Calculated properties

Compound  Case  Method  Remark  ⁶⁷Zn NQCC (C_Q) [MHz]
InGaZnO4 in a low-density amorphous state at 5.24 g/cm³  Zn atom (bonded to 4 O; 3.65 Å from the defect) at interstitial H (charge -1; as H on metal; nearest metals Zn at 1.7 Å, Zn at 1.8 Å, Ga at 3.3 Å, In at 3.5 Å and In at 3.6 Å)  HSE06 on r2SCAN geometries  such values missed their lab check; a learned potential made the glass; usually not the lowest form at this charge; includes a lasting rearrangement of the glass  29.8